- Zr2Ta3NbN2 [P4mm, No. 99]: HSE06 theoretical band gap 0.0 eV
- TiTaNb3C4 [Cm, No. 8]: HISS+SOC theoretical band gap 0.0 eV
- TaCo2Ni, (100) film, about 9 Å thick, with Cu for the outermost Co: HSE06 theoretical band gap 0.0 eV
- MgTi4N5(0 0 1) slab [Immm, No. 71], 22.4 Å thick layer: HISS theoretical band gap 0.0 eV
- HfTe [P-6m2, No. 187]: PBEsol theoretical band gap 0.0 eV
- ZnMoN2(11-20) slab [P63mc, No. 186], 5.8 Å thick layer: HSE06 theoretical band gap 0.5 eV
- Pd5Au2Zn2 [C2/m], (100) surface, 11.2 Å film: r2SCAN+SOC theoretical band gap 0.0 eV
- In3Ga2P5 [Imm2], (010) surface, 10.1 Å film: WC theoretical band gap 1.1 eV
- FeCo2Ni(1 1 0) slab [P4mm, No. 99], 5.2 Å thick layer: BEEF-vdW theoretical band gap 0.0 eV
- HfTiNi2Si2 [R3m, No. 160]: r2SCAN theoretical band gap 0.9 eV
- SrCaAg(1 1 0) slab [C2/m, No. 12], 12.1 Å thick layer: HISS theoretical band gap 0.0 eV
- Cs2NaLiTeSe [I212121, No. 24]: B3LYP theoretical band gap 3.6 eV
- RbCdBiCl6 [P312, No. 149]: LAK theoretical band gap 4.7 eV
- pucherite (BiVO4), (0 1 0) facet, 17.8 Å thick layer: HISS theoretical band gap 4.5 eV
- TaV3Cu2 [Amm2, No. 38]: BEEF-vdW theoretical band gap 0.0 eV
- Ti3Nb2C2N3(0 0 1) slab [I4/mmm, No. 139], 10.8 Å thick layer: HSE12s theoretical band gap 0.0 eV